Ba8Rh2F (C2/m) by r2SCAN+rVV10 -> C46 1.7 GPa
Y₂LaSi₄ (Immm) by DFT (r2SCAN) -> C11 179 GPa, C12 73.0 GPa, C13 29.5 GPa, C22 148 GPa, C23 48.3 GPa, C33 204 GPa
VWSi4 (C2/m) by DFT (r2SCAN) -> C46 5.3 GPa
Ni2PtCu5 (I4/mmm) by DFT (r2SCAN) -> C11 245 GPa, C12 157 GPa, C13 172 GPa, C33 229 GPa, C44 107 GPa, C66 84.1 GPa
CrMn₂SbO₆ (P2₁/c) by r2SCAN+U -> C46 -2.1 GPa
Fe₄Mn₈Y (Cm) by DFT (r2SCAN) -> C46 -1.1 GPa
ZnCu₃Sc₄ (Pmmm) by DFT (r2SCAN) -> C44 31.6 GPa, C55 57.3 GPa, C66 59.5 GPa
AlTi₂Ge₃ (Amm2) by DFT (r2SCAN) -> C44 86.5 GPa, C55 85.9 GPa, C66 123 GPa
GaSc₄GeN (Cmcm) by DFT (r2SCAN) -> C44 47.1 GPa, C55 93.0 GPa, C66 48.1 GPa
CsNdCdTe3 (Cmcm) by r2SCAN+rVV10 -> C11 48.3 GPa, C12 13.0 GPa, C13 9.6 GPa, C22 24.7 GPa, C23 9.2 GPa, C33 60.4 GPa
AlCoCa₂O₅ (P1) by r2SCAN+U -> C45 -0.8 GPa, C46 1.9 GPa, C56 2.1 GPa
VZnBiO₅ (P2₁/c) by DFT (r2SCAN) -> C44 32.5 GPa, C55 43.0 GPa, C66 27.3 GPa, C15 5.6 GPa, C25 -8.3 GPa, C35 -12.7 GPa
Zn₃Rh₂Y₂ (C2/m) by DFT (r2SCAN) -> C11 143 GPa, C12 76.6 GPa, C13 69.9 GPa, C22 164 GPa, C23 105 GPa, C33 126 GPa
AgPd₂La₂ (P4/mbm) by DFT (r2SCAN) -> C11 88.3 GPa, C12 64.8 GPa, C13 59.7 GPa, C33 112 GPa, C44 24.7 GPa, C66 23.5 GPa
TaTi₂B₄ (Immm) by DFT (r2SCAN) -> C11 614 GPa, C12 137 GPa, C13 75.7 GPa, C22 478 GPa, C23 129 GPa, C33 544 GPa
Pt₅TiP (P4/mmm) by DFT (r2SCAN) -> C11 318 GPa, C12 230 GPa, C13 183 GPa, C33 335 GPa, C44 58.8 GPa, C66 122 GPa